First-principles data

Within HSE, Sr2AlBiO6 [I4/m] is found to have a theoretical band gap of 2.40 eV.

C6H3I2NO3 [P-1] was studied in N12-SX, where its theoretical lowest direct bandgap equals 2.675 eV and its hole conductivity effective mass (directional harmonic mean) equals 1.414 mₑ.